{"compound": "monoclinic HfO2", "space_group": "P21/c", "system": "La on Hf's site next to a vacancy of O, on the O site with 3 Hf neighbours at a mean 2.08 Å, net spin 0 μB at charge +1 and 1 μB at charge 0", "method": "HISS", "remark": "the host also self-traps holes; such barriers missed their lab check, and real ones can be far lower", "Marcus capture barrier (hole capture at charge 0) [eV]": 1.95}
{"compound": "Si-I", "system": "N interstitial, total spin moment of 1 μB in the 0 charge state and 0 μB in the -1 charge state, with a metastable structure in the 0 charge state", "method": "DD-r2SCAN", "remark": "such barriers missed their lab check, and real ones can be far lower", "Marcus capture barrier (electron capture at charge 0) [eV]": 0.86}
{"compound": "β-Si3N4", "space_group": "P63/m", "system": "N on Si's site, net spin 1 μB at charge -4 and 0 μB at charge -5", "method": "DD-r2SCAN", "remark": "one charge is never the lowest (negative U); the same atoms are lower as another defect; an unsure charge correction; other motions may carry the capture; the carrier moves to other atoms on the way, and a lower barrier may exist; such barriers missed their lab check, and real ones can be far lower", "Marcus capture barrier (hole capture at charge -5) [eV]": 2.50}